Computed values

amorphous InGaZnO4, Ga atom (bonded to 4 O at 1.81 to 1.91 Å), defect-free, quenched sample 8 by HSE06 on r2SCAN geometries (remark: such values missed their lab check; a learned potential made the glass) → ⁷¹Ga quadrupolar coupling constant C_Q -20.3 MHz